{"compound": "a single Ru adatom on Mo(110) with Sn in a quarter of its top layer", "method": "r2SCAN+rVV10", "remark": "the added element's arrangement is assumed", "adatom–Mo bond length (shortest) at the most stable site [angstrom]": 2.41, "zad − z_top(clean) at the lowest-energy site [angstrom]": 1.19, "Bader charge in the ground-state adsorption site [e]": -0.56, "unsigned Hirshfeld spin moment of the adatom in its ground-state adsorption site [μ_B]": 0.49}